Calculated properties

| compound | space group | case | functional | remark | result |
|---|---|---|---|---|---|
| monoclinic HfO2 | - | H_i–N_O pair, O site type: 4 × Hf at mean 2.20 Å, spin polarization 1 μB at q = -1 and 0 μB at q = -2, metastable minimum used for q = -1 | DD-r2SCAN | one charge is never the lowest (negative U); the pair isn't bound at some charges; such barriers missed their lab check, and real ones can be far lower | classical capture barrier from the configuration-coordinate curves (electron capture at charge -1) 0.25 eV; Marcus capture barrier (electron capture at charge -1) 0.23 eV |
| wurtzite GaN | P63mc | B on Ga's site next to a vacancy of Ga, net spin 1 μB at charge -2 and 0 μB at charge -3 | HSE06 hybrid DFT | the carrier changes its orbital on the way; from an extrapolated curve; such barriers missed their lab check, and real ones can be far lower | classical capture barrier from the configuration-coordinate curves (hole capture at charge -3) 1.18 eV |
| low quartz (SiO2) | - | point defect As_O, net spin moment: 0 μB for charge +1, 1 μB for charge 0 | HSE06 hybrid DFT | the spin is unsure; a lower state was found; such barriers missed their lab check, and real ones can be far lower | classical capture barrier from the configuration-coordinate curves (hole capture at charge 0) 0.92 eV; Marcus capture barrier (hole capture at charge 0) 0.52 eV |
| monoclinic ZrO2 | - | point defect Os_Zr, net spin moment: 1 μB for charge +3, 2 μB for charge +2 | r2SCAN meta-GGA | the host also self-traps holes; such barriers missed their lab check, and real ones can be far lower | classical capture barrier from the configuration-coordinate curves (hole capture at charge +2) 0.08 eV; Marcus capture barrier (hole capture at charge +2) 0.09 eV |